First-principles data

Compound & Symmetry & Case & Functional & Remark & Result \\
\hline
Ag8Cu & No. 12 & +4.5% equibiaxial strain in (100), other strain components zero & SG4 & - & D(E) averaged from about 0.2 eV below to about 0.2 eV above EF 0.277 states/eV per atom \\
Pt2Al3 & P-3m1 & +1% uniaxial strain along [11-20] & EV93 & - & D(E) averaged from about 0.2 eV below to about 0.2 eV above EF 0.175 states/eV per atom \\
Pd2Cu2Ag3 & Cm & +3% biaxial strain in the (010) plane, other dimensions held & DFT-LDA & - & D(E) averaged from about 0.2 eV below to about 0.2 eV above EF 0.313 states/eV per atom \\
Pd4Al & No. 87 & keeping the Ni4Al lattice & AM05 & - & D(E) averaged from about 0.2 eV below to about 0.2 eV above EF 0.475 states/eV per atom \\
tungsten dioxide & No. 225 & - & vdW-DF2 & - & D(E) averaged from about 0.2 eV below to about 0.2 eV above EF 1.814 states/eV per atom; mean carrier speed at the Fermi energy 1.648 10⁵ m/s; Hill shear modulus 62.93 GPa; E_Hill 174.7 GPa; stiffness matrix element C11 323.7 GPa; stiffness matrix element C12 228.7 GPa \\
Cu2Ag7 & No. 162 & under 3 GPa & r2SCAN+D4 & - & D(E) averaged from about 0.2 eV below to about 0.2 eV above EF 0.225 states/eV per atom \\
LiYbCd & P-6m2 & - & r2SCAN meta-GGA & - & D(E) averaged from about 0.2 eV below to about 0.2 eV above EF 0.682 states/eV per atom \\
CrIr3 & No. 221 & - & LAK & - & D(E) averaged from about 0.2 eV below to about 0.2 eV above EF 0.662 states/eV per atom; mean carrier speed at the Fermi energy 5.857 10⁵ m/s; spin polarization near EF 42.84 %; largest on-site spin moment 2.741 μB \\
Ca2NiN2 & No. 12 & - & DFT-LDA & - & D(E) averaged from about 0.2 eV below to about 0.2 eV above EF 0.415 states/eV per atom \\
Ga2B2As3Sb & No. 156 & +2% equibiaxial strain in (10-10), other strain components zero & DFT (PBEsol) & - & D(E) averaged from about 0.2 eV below to about 0.2 eV above EF 0.229 states/eV per atom; E(ε) − E(0) 8.996 meV/atom; ⟨σ∥⟩ (tension positive) 3.648 GPa \\
VCrFe4 & No. 216 & - & r2SCAN meta-GGA & doubtful & D(E) averaged from about 0.2 eV below to about 0.2 eV above EF 0.335 states/eV per atom; spin polarization near EF 31.75 %; Hill shear modulus 94.70 GPa; E_Hill 233.5 GPa; stiffness matrix element C11 264.0 GPa; stiffness matrix element C12 86.36 GPa \\
PdTa2Se6 & No. 12 & keeping the PdV2Se6 lattice & r2SCAN+D3(BJ) & - & D(E) averaged from about 0.2 eV below to about 0.2 eV above EF 0.444 states/eV per atom \\
TiMoReSe6 & Cm & - & rev-vdW-DF2 & - & D(E) averaged from about 0.2 eV below to about 0.2 eV above EF 0.274 states/eV per atom \\
tantalum carbide & No. 189 & -3% equibiaxial strain in (10-10), other strain components zero & DFT (PBEsol) & - & D(E) averaged from about 0.2 eV below to about 0.2 eV above EF 0.624 states/eV per atom; E(ε) − E(0) 47.56 meV/atom; ⟨σ∥⟩ (tension positive) -22.57 GPa \\
TaTi3C2V2 & No. 25 & - & r2SCAN meta-GGA & - & D(E) averaged from about 0.2 eV below to about 0.2 eV above EF 0.883 states/eV per atom \\
LaPt3 & No. 221 & - & HSE06 hybrid DFT & - & D(E) averaged from about 0.2 eV below to about 0.2 eV above EF 0.353 states/eV per atom; mean carrier speed at the Fermi energy 6.963 10⁵ m/s \\
Re4Fe2PtPd3 & P4mm & - & DFT (PBEsol) & - & D(E) averaged from about 0.2 eV below to about 0.2 eV above EF 0.994 states/eV per atom; spin polarization near EF 7.29 %; largest on-site spin moment 1.867 μB \\
InAlSe2 & P4/mmm & on the lattice of InSbSe2 & DFT (PBEsol) & - & D(E) averaged from about 0.2 eV below to about 0.2 eV above EF 0.514 states/eV per atom; mean carrier speed at the Fermi energy 7.422 10⁵ m/s \\
Ti2BiAs & No. 166 & - & DFT-LDA & - & D(E) averaged from about 0.2 eV below to about 0.2 eV above EF 0.621 states/eV per atom; mean carrier speed at the Fermi energy 2.655 10⁵ m/s \\
Ta5Mo & P-3m1 & - & DFT (PBEsol) & - & D(E) averaged from about 0.2 eV below to about 0.2 eV above EF 1.115 states/eV per atom \\
Zr3Pt2Si4 & C2/m & +1.5% biaxial strain in the (010) plane & BLYP & - & D(E) averaged from about 0.2 eV below to about 0.2 eV above EF 0.334 states/eV per atom; E(ε) − E(0) 4.380 meV/atom; ⟨σ∥⟩ (tension positive) 2.500 GPa \\
Y2Ga2Se & No. 166 & - & LAK & - & D(E) averaged from about 0.2 eV below to about 0.2 eV above EF 0.211 states/eV per atom \\
tin ditelluride & No. 186 & uniaxially strained by -1.5% along [0001] & rMS-RPBEl & - & D(E) averaged from about 0.2 eV below to about 0.2 eV above EF 0.422 states/eV per atom \\
CrRh4 & No. 87 & (001) biaxial strain, ε = -1% & MS-B86bl & - & D(E) averaged from about 0.2 eV below to about 0.2 eV above EF 0.915 states/eV per atom; spin polarization near EF 26.75 %; largest on-site spin moment 2.522 μB \\
AlBPSb & No. 6 & - & DFT (PBEsol) & doubtful: the k-mesh, or the interpolation on it, may be too coarse & D(E) averaged from about 0.2 eV below to about 0.2 eV above EF 0.141 states/eV per atom \\
ScSnN & No. 187 & under 10 GPa & TPSS & - & D(E) averaged from about 0.2 eV below to about 0.2 eV above EF 0.219 states/eV per atom \\
V6CrRu & Cmmm & at 5 GPa & DFT (PBEsol) & - & D(E) averaged from about 0.2 eV below to about 0.2 eV above EF 1.048 states/eV per atom \\
BaSrFe2O6 & No. 123 & +4.5% [001]/[100] shear strain & vdW-DF & - & D(E) averaged from about 0.2 eV below to about 0.2 eV above EF 0.223 states/eV per atom; largest on-site spin moment 2.910 μB \\
Hf4B2GeZn & No. 187 & keeping the Hf4C2GeZn lattice & PBEsol+SOC & - & D(E) averaged from about 0.2 eV below to about 0.2 eV above EF 0.569 states/eV per atom \\
FeMn2PtNi4 & Pmmm & - & v2-sregTM & not the ground state & D(E) averaged from about 0.2 eV below to about 0.2 eV above EF 0.539 states/eV per atom; spin polarization near EF -20.17 %; largest on-site spin moment 3.536 μB \\
MoNi2Ga & No. 123 & - & r2SCAN meta-GGA & - & D(E) averaged from about 0.2 eV below to about 0.2 eV above EF 0.777 states/eV per atom; mean carrier speed at the Fermi energy 3.918 10⁵ m/s; Hill shear modulus 89.74 GPa; E_Hill 236.3 GPa; stiffness matrix element C11 335.0 GPa; stiffness matrix element C12 138.4 GPa \\
Mo2RhNi & Pmmn & - & OFR2 & - & D(E) averaged from about 0.2 eV below to about 0.2 eV above EF 0.667 states/eV per atom \\